First-principles data

[EAM (force field)] NiPdAl2Pb2 [P-4m2]: NiAlPb–PdAlPb mixing energy (F-43m endmembers as reference) = 2.207 meV/atom